{"formula": "Co2Pt2Cu3", "sg": "I4mm", "xc": "r2SCAN", "remark": "doubtful", "density of states N(E) averaged over approximately EF ± 0.2 eV [states/eV per atom]": 0.535, "spin polarisation of the electronic states near the Fermi level [%]": -42.82}
{"formula": "Hg2Mg4SeTe5", "sg": "P3m1, trigonal", "xc": "HSEsol", "calculated electronic band gap [eV]": 0.92}